Calculated properties

* 2H-MoS2, substitutional I on the S site: HSE nearest-neighbor I-Mo distance (charge state 0) 2.73 Å, Δr(I) from the lattice site, q = 0 0.41 Å, nearest-neighbor I-Mo distance (charge state -1) 2.82 Å, Δr(I) from the lattice site, q = -1 0.44 Å